First-principles data

| compound | case | functional | remark | core-level F 1s binding-energy shift (relative to F bonded to Xe in gaseous XeF2) [eV] |
|---|---|---|---|---|
| pristine monoclinic HfO2(-111) | F atom (bonded to Xe) of intact adsorbed XeF2, surface coverage 0.76 nm⁻² | HSE06 ΔSCF on r²SCAN+rVV10 geometries | not checked against measurements; at best metastable, as a reacted form is lower; less sure, as electrons probably drifted into a level that the hole pulls down | -0.44 |